We ran r2SCAN meta-GGA on LaAg₂Al₁₀ (Fmmm) and found that its ħω_p (intraband, unscreened) is 6.19 eV, its minimum principal-axis bare plasma energy ħω_p,min is 4.74 eV, its lowest plasmon energy is 14.07 eV, its plasmonic figure of merit −ε′/ε″ at 633 nm is 0.98, its total solar absorptance of an opaque surface is 21 % and its T_lum (film thickness 10 nm) is 14 %. When AgHg3Cl8 (P-1) is calculated with HSE06 hybrid DFT, the calculated direct band gap is 1.69 eV and the calculated band gap with SOC is 1.63 eV. We ran r2SCAN meta-GGA on Sc₂InSn₂ (P4/mbm) and found that its small-sphere absorption in water over the 400–700 nm range is 13 μm²/μm³ and its small-sphere absorption in water over the 700–1350 nm range is 4.5 μm²/μm³. We ran r2SCAN meta-GGA on PdInSn (F-43m) and found that its Drude plasma energy ħΩ_p is 7.20 eV, its rms electron group velocity at EF is 11.4 ×10⁵ m/s and its ρλ is 11.4 ×10⁻¹⁶ Ω m².